First-principles data

1. N2O6Zn (space group No. 205), uniaxially strained by +3% along [111], zero transverse strain: PBEsol hole effective mass m_h* harmonically averaged over directions 3.509 m_e, total energy per atom referenced to zero strain 1.653 meV/atom, tension-positive uniaxial stress 2.216 GPa
2. Ge3O8Zr (space group No. 21), ε_biax = -3% in the (100) plane, all other strains zero: PBE hole effective mass m_h* harmonically averaged over directions 2.509 m_e, total energy per atom referenced to zero strain 23.89 meV/atom, mean in-plane normal stress in the tension-positive convention -11.17 GPa